{"formula": "AgRu", "sg": "R-3m", "case": "(11-20) surface, 9.5 Å film", "xc": "DFT-PBEsol", "surface energy [J/m²]": 1.86}
{"formula": "Ba3IrC3N3", "sg": "P63/m", "case": "(0001) slab, 5.7 Å thick film", "xc": "DFT (LDA)", "remark": "doubtful: it includes the strain energy of another functional's geometry", "surface energy [J/m²]": 0.70}
{"formula": "BaMgAu", "sg": "P4/nmm", "case": "(101) slab, 7.9 Å thick film", "xc": "r2SCAN+SOC", "surface energy [J/m²]": 0.68}
{"formula": "Cd3Zn2Te5", "sg": "I-4m2", "case": "(100) surface, 8.9 Å film", "xc": "rev-vdW-DF2", "remark": "doubtful: it includes the strain energy of another functional's geometry", "surface energy [J/m²]": 0.33}
{"formula": "MgLaAu2Zn2", "sg": "P-3m1", "case": "(10-10) slab, 11.6 Å thick film", "xc": "AM05", "remark": "doubtful: it includes the strain energy of another functional's geometry", "surface energy [J/m²]": 1.51}
{"formula": "Ba2AuCu", "sg": "Amm2", "case": "(110) slab, 9.7 Å thick film", "xc": "DFT-PBEsol", "surface energy [J/m²]": 0.51}
{"formula": "PtAu8", "sg": "I4/mmm", "case": "(001) surface, 8.1 Å film", "xc": "EAM (force field)", "surface energy [J/m²]": 1.10}
{"formula": "Mg2CdZn2S5", "sg": "I-4m2", "case": "(100) slab, 7.8 Å thick film", "xc": "AM05", "remark": "doubtful: it includes the strain energy of another functional's geometry", "surface energy [J/m²]": 0.54}
{"formula": "Ba2ThCu2Se5", "sg": "C2/m", "case": "(010) slab, 4.2 Å thick film", "xc": "r2SCAN+D3(BJ)-ATM", "surface energy [J/m²]": 0.65}
{"formula": "PtB", "sg": "P-3m1", "case": "(10-10) slab, 15.9 Å thick film", "xc": "DFT-PBEsol", "surface energy [J/m²]": 1.78}
{"formula": "In2PAs", "sg": "Pca21", "case": "(110) slab, 10.3 Å thick film", "xc": "DFT-r2SCAN", "surface energy [J/m²]": 0.72}
{"formula": "WRh3", "sg": "Pmmn", "case": "(100) surface, 10.8 Å film", "xc": "DFT-PBEsol", "surface energy [J/m²]": 2.81}
{"formula": "Ca5Ag4Zn", "sg": "P4/mmm", "case": "(101) slab, 3.6 Å thick film", "xc": "DFT-r2SCAN", "surface energy [J/m²]": 0.80}
{"formula": "Ti3Cu2Ga", "sg": "P4/mmm", "case": "(110) slab, 3.9 Å thick film", "xc": "DFT-HSE06", "remark": "doubtful: it includes the strain energy of another functional's geometry", "surface energy [J/m²]": 1.75}
{"formula": "NaO3Cl", "sg": "P213", "case": "(110) surface, 9.3 Å film", "xc": "DFT-PBEsol", "surface energy [J/m²]": 0.26}
{"formula": "Mg2GeSiO6", "sg": "P21/c", "case": "(010) surface, 7.6 Å film", "xc": "r2SCAN+rVV10", "surface energy [J/m²]": 1.83}
{"formula": "Au12Ge", "sg": "Im-3", "case": "(001) surface, 3.8 Å film", "xc": "HISS", "remark": "doubtful: it includes the strain energy of another functional's geometry", "surface energy [J/m²]": 0.96}
{"formula": "Fe2CoPt2Ni", "sg": "P4mm", "case": "(110) slab, 5.6 Å thick film", "xc": "DFT-HSE06", "remark": "doubtful: it includes the strain energy of another functional's geometry", "surface energy [J/m²]": 1.90}
{"formula": "RuRh2NiAl4", "sg": "P4mm", "case": "(110) surface, 4.2 Å film", "xc": "DFT-r2SCAN", "surface energy [J/m²]": 2.23}
{"formula": "Ca3MgIn4", "sg": "P4/mmm", "case": "(110) surface, 10.5 Å film", "xc": "DFT-r2SCAN", "remark": "doubtful: the cells may differ in a second way, such as a distortion that only some of them made, so their differences needn't come from the stated change", "surface energy [J/m²]": 0.60}
{"formula": "MgHfPtPd", "sg": "F-43m", "case": "(110) slab, 4.6 Å thick film", "xc": "DFT-PBEsol", "surface energy [J/m²]": 1.51}
{"formula": "SrScAgSSe2", "sg": "Cmcm", "case": "(110) slab, 7.7 Å thick film", "xc": "DFT-r2SCAN", "surface energy [J/m²]": 0.60}
{"formula": "Ca5AuZn4", "sg": "P4/mmm", "case": "(110) slab, 10.2 Å thick film", "xc": "SG4", "remark": "doubtful: it includes the strain energy of another functional's geometry", "surface energy [J/m²]": 0.75}
{"formula": "PtAg", "sg": "Pmmn", "case": "(010) slab, 7.1 Å thick film", "xc": "HSEsol+SOC", "remark": "doubtful: it includes the strain energy of another functional's geometry", "surface energy [J/m²]": 1.43}